DFT results

Q: What does DFT (PBEsol) give for rhombohedral ScLuCS (R3m, #160) (remark: doubtful)?
A: The ρ<sub>ph</sub>(300 K) in the ab plane is 39.90 micro-ohm cm, the c-axis resistivity due to electron-phonon scattering at 300 K is 47.69 micro-ohm cm, the total EPC strength λ is 0.132 and the 300 K electron mean free path is 19.98 nm.

Task: estimate the DFT (r2SCAN) result for tetragonal ZnRhIr<sub>2</sub> (I-4m2, #119).
Answer: ρ<sub>ph</sub>(300 K) in the ab plane 8.425 micro-ohm cm, c-axis resistivity due to electron-phonon scattering at 300 K 15.03 micro-ohm cm, total EPC strength λ 0.208 and 300 K electron mean free path 12.14 nm

Task: estimate the DFT (r2SCAN) result for rhombohedral Al<sub>2</sub>Y<sub>2</sub>Se (R-3m, #166) (constrained to the Y<sub>2</sub>Ga<sub>2</sub>Se lattice).
Answer: ρ<sub>ph</sub>(300 K) in the ab plane 37.24 micro-ohm cm, c-axis resistivity due to electron-phonon scattering at 300 K 35.39 micro-ohm cm, total EPC strength λ 0.296 and 300 K electron mean free path 8.670 nm

Task: estimate the DFT (r2SCAN) result for Hf2Si (P63/mmc).
Answer: ρ<sub>ph</sub>(300 K) in the ab plane 48.03 micro-ohm cm, c-axis resistivity due to electron-phonon scattering at 300 K 19.89 micro-ohm cm, total EPC strength λ 0.153 and 300 K electron mean free path 13.64 nm

Task: estimate the DFT (r2SCAN) result for Ti2TaMo2 (R-3m).
Answer: ρ<sub>ph</sub>(300 K) in the ab plane 50.36 micro-ohm cm, c-axis resistivity due to electron-phonon scattering at 300 K 42.02 micro-ohm cm, total EPC strength λ 0.678 and 300 K electron mean free path 2.492 nm

Q: What does DFT (PBEsol) give for YHfB4 (P6/mmm) (1 + 1 superlattice)?
A: The ρ<sub>ph</sub>(300 K) in the ab plane is 6.836 micro-ohm cm, the total EPC strength λ is 0.253 and the 300 K electron mean free path is 17.42 nm.

Q: What does DFT (r2SCAN) give for delta′-NbN (P63/mmc)?
A: The ρ<sub>ph</sub>(300 K) in the ab plane is 19.55 micro-ohm cm, the c-axis resistivity due to electron-phonon scattering at 300 K is 15.38 micro-ohm cm, the total EPC strength λ is 0.183 and the 300 K electron mean free path is 15.49 nm.
In the lab, NbN (cubic, Fm-3m) shows a resistivity of 58 μΩ cm. In the lab, NbN (phase not stated) shows a resistivity of 78 μΩ cm and an electron–phonon coupling constant of 0.95 (femtosecond pump-probe reflectivity).

Task: estimate the DFT (r2SCAN) result for hexagonal IrB (P6<sub>3</sub>/mmc, #194).
Answer: ρ<sub>ph</sub>(300 K) in the ab plane 8.368 micro-ohm cm, c-axis resistivity due to electron-phonon scattering at 300 K 6.425 micro-ohm cm, total EPC strength λ 0.180 and 300 K electron mean free path 32.55 nm